Calculated properties

Crystal & Case & Functional & Remark & Result \\
\hline
the reaction CH3CH2OH* → CH3CHOH* + H* on Ir(111) precovered with 11.6 F per nm² & 1.03 nm² cell & harmonic transition-state theory on rev-vdW-DF2 & this method missed its lab check on clean surfaces' barriers & log10 of the forward rate coefficient in s⁻¹ at 200 °C 6.4; log10 of the forward rate coefficient in s⁻¹ at 300 °C 7.6; log10 of the forward rate coefficient in s⁻¹ at 400 °C 8.4; log10 of the reverse rate constant in s⁻¹ at 300 °C, per site at unit coverages 6.4 \\
CF2 on amorphous SiO2 carrying OSiMe3 and OH at 2.1 and 2.1 per nm², respectively & coverage 0.69 per nm², intact & r2SCAN+rVV10 & one small patch, and a learned potential made the glass; the surface is metastable, as it has a lower form; at best metastable, as a reacted form is lower in r2SCAN+rVV10 & shortest nonbonded C···H distance between adsorbate C and surface H 2.23 Å; maximum adsorption-induced C–F bond length change -0.009 Å \\
reaction producing ZnCl(OH)(H2O)2 plus Zn(OH)2(H2O)2 from Zn(OH)(OZn(OH)(H2O)2)(H2O)2 and HCl in aqueous medium & undissociated molecules at 1 mol/L in pure water, no explicit solvent & LC-ωPBE-D3(BJ)/SMD//B3LYP-D4 & checked against only a few measurements & change in Gibbs energy on reaction at 25 °C -49.0 kJ mol⁻¹ \\
(10-11) twin boundary in corundum Al2O3 & - & r2SCAN & not checked against measurements; a lower structure may exist; the cut leaves faces that lie above the crystal's plain ones & ideal work of separation 3.86 J m⁻² \\
gas-phase dissociative ionization e⁻ + Mo(iPrCp) → Mo⁺ + iPrCp + 2 e⁻ & - & r2SCAN-D4//ωB97X-D3(BJ) & not checked against measurements & thermochemical threshold at 0 K 9.50 eV \\
SiF2CH3_ad → SiFCH3_ad + F_ad on TiSi2(021) (C49 phase, Si termination, axes b > c > a) & - & optB88-vdW//rev-vdW-DF2 & not checked against measurements & surface reaction energy ΔE, each adsorbate in its own cell 0.21 eV \\
non-crystalline In-Zn oxide of metal composition In:Zn = 5:1 & Zn atom (bonded to 4 O; 3.36 Å from the defect) at an O vacancy holding two H (charge +2; as one H on metal and a hydroxyl; the missing O was bonded to 3 In; nearest metals In at 2.1 Å, In at 2.1 Å, In at 2.3 Å, In at 3.4 Å and In at 3.6 Å) & r2SCAN & not checked against measurements; a learned potential made the glass; includes a lasting rearrangement of the glass; without the cell's charged background, about 0.2 eV higher per unit of positive charge; with the core hole its sign may differ & initial-state Zn 1s core-level binding energy shift relative to the Zn average in the defect-free film 0.21 eV; Zn 1s BE shift (initial state only, same atom, defective minus pristine) 0.19 eV \\
Hf0.5Zr0.5O2 (polar orthorhombic Pca2₁) doped with Ga on 6.25% of the cation sublattice and charge-balanced by vacancies on 1.56% of O sites & clamped to the polar phase's (001) plane at -3% biaxial strain, in its own lowest orientation, one quasi-random Hf15Zr15Ga2O63 cell & LDA & not checked against measurements & energy relative to the polar o-phase (Pca2_1) film -59.7 meV per formula unit \\
tetragonal (P42/nmc) Hf0.5Zr0.5O2 with Se on 3.12% of the anion sites & stress-free, one quasi-random Hf16Zr16O62Se2 cell & HSE06 & not checked against measurements; the tetragonal cell is distorted, and is tetragonal only on average & calculated VBM–CBM gap (counting any defect levels) 3.7 eV \\
the gas-phase ion-pair formation e⁻ + Ru(O2CH) → Ru⁺ + O2CH⁻ + e⁻ & - & CCSD(T)//ωB97X-D3(BJ) & not checked against measurements; an atom's spin-orbit lowering may be too small & thermochemical threshold at 0 K 7.50 eV \\
pristine surface of amorphous InGaZnO4 & Si atom (bonded to 3 C and Cl) of intact adsorbed SiMe3Cl, coverage 0.86 per nm² & r2SCAN ΔSCF on r2SCAN+rVV10 geometries & its lab check passed, but had no case like this; one small patch, and a learned potential made the glass; at best metastable, as a reacted form is lower & Si 2p3/2 XPS binding energy referred to the vacuum level of the surface before adsorption and calibrated to a single measured peak 107.48 eV \\
clean Mo(110) & surface Mo atom (bonded to H and 10 Mo, and to S of the adsorbate; 0.1 Å above the adsorbate-free surface's top heavy atom) beside reacted PhSH (split into C6H5S (on Mo) and H (on Mo)), coverage 0.89 per nm² & r2SCAN on r2SCAN+rVV10 geometries & other products may be lower & Bader effective charge of molybdenum in the ground state 0.27 e; Bader charge on Mo in the core-hole state, including the charge of the hole -0.17 e \\